DFT results

Within r²SCAN, FrIrF6 [C2/m] is found to have a mean spins with what they induce (Ir) of 2 μB.

monoclinic BiSbAs2 [Pm] was studied in r2SCAN+rVV10, where its energy of formation equals -0.02 eV per atom.

Within r²SCAN, tetragonal Fe4Ni4Rh5 intermetallic [I4/m] is found to have a volume of 12.5 Å³ per atom.

Within r²SCAN, tetragonal Ca2Zn4Ga3Sn intermetallic [P-4m2] is found to have a wavelength (dip in reflectance) of 600 nm and a reflectance (dip in reflectance) of 54 %.